Simulation summary

When the (10-10) surface of ZrTiSn (P-62m) (12.9 Å film) is calculated with PBEsol, the surface energy per unit area is 2.08 J/m^2.
We ran SCAN on As3SbY4 (Cmmm) and found that its theoretical energy band gap is 0.00 eV.
We ran PBEsol on Cu2InPd2 (C2/m) and found that its density of states N(E) averaged over approximately EF ± 0.4 eV is 0.368 states/eV per atom.
When Ag_Pd (11-fold site) in BBaPd4 (Pnma) (1 in 16) is calculated with PET-OMat-S (machine-learned potential), the substitutional energy is 0.51 eV.
When the (10-10) surface of KFeMo2O8 (P-3m1) (4.9 Å film) is calculated with HSE06 (remark: doubtful: the run may have ended in a false, metastable or unconverged electronic or spin state), the E_vac − E_CBM is 3.83 eV.
When the (0001) surface of ScVO3 (R-3) (9.3 Å film) is calculated with PBEsol+SOC, the total magnetic moment per atom is 0.40 μB/atom.
We ran LDA on Co_Ni in Al3NiY3 (P-1) (1 in 4) (remark: doubtful: it includes the strain energy of another functional's geometry) and found that its substitutional energy is 0.21 eV.
When As_O (4-fold site) in A-type O3Y2 (P-3m1) (5.56% As) is calculated with r²SCAN, the unit-cell edge length a is 3.738 angstrom, the c-axis length is 5.980 angstrom, the ⟨d⟩ from the doped site to its 4 NNs is 2.719 angstrom and the volumetric strain based on volume per atom is 6.955 %.